Simulation summary

[DFT-r2SCAN] LiSi2B (#137): G = 92.7 GPa, elastic modulus (E) = 216 GPa
[DFT-r2SCAN] Ru2PdO4 (#6): largest atom-resolved magnetic moment = 0.78 μ_B, magnetic polarization J = 0.02 T, magnitude of the spin polarization at the Fermi level = 11 %
[DFT-r2SCAN] Mn3Ti2Sb (#164): V/N = 15.4 Å³ per atom
[DFT-r2SCAN] MoDy2O5 (#12): formation energy from the elements = -3.28 eV atom⁻¹
[r2SCAN+rVV10] Pd7CoY8Sb8 (#216), (110) slab, no spin: specific surface energy = 1.45 J/m^2
[DFT-r2SCAN] PtCs2As2 (#63): formation energy from the elements = -0.65 eV atom⁻¹
[r2SCAN+rVV10] GaNiSbS4 (#26): V/N = 22.2 Å³ per atom
[DFT-r2SCAN] YCoGa (Pnma): G = 48 GPa, elastic modulus (E) = 121 GPa